Calculated properties

Rh₂BaB₂ (space group I4/mmm) by r2SCAN+SOC (remark: doubtful: it includes the strain energy of another functional's geometry) => formation energy -0.58 eV atom⁻¹
WHfO₅ (space group Pm) by DFT (r2SCAN) => formation energy -2.85 eV atom⁻¹
Ni₃Co₄ (space group Immm) by DFT (r2SCAN) => formation energy -0.02 eV atom⁻¹
Sb₈Se₅STe₆ (space group Cm) by rev-vdW-DF2 => formation energy -0.18 eV atom⁻¹
BiSc₄TeSe₂ (space group I-4m2) by DFT-LDA (remark: doubtful: it includes the strain energy of another functional's geometry) => formation energy -1.32 eV atom⁻¹
Zr2Ni3 (space group Cmce) by hybrid DFT (HSE06) => formation energy -0.32 eV atom⁻¹
NiCoSi₄ (space group Pmmn) by DFT (r2SCAN) => formation energy -0.43 eV atom⁻¹
TiHfMg₂O₆ (space group R3) by SevenNet-0+D3(BJ) (machine-learned potential) => formation energy -3.16 eV atom⁻¹